{"compound": "Ga6As5Sb", "space_group": "R3, no. 146", "method": "r²SCAN+D3(BJ)", "remark": "doubtful: it includes the strain energy of another functional's geometry", "energy of formation [eV/atom]": -0.38}
{"compound": "Zn2AsBr", "space_group": "R3m, no. 160", "method": "PBEsol+D3(BJ)", "energy of formation [eV/atom]": -0.23}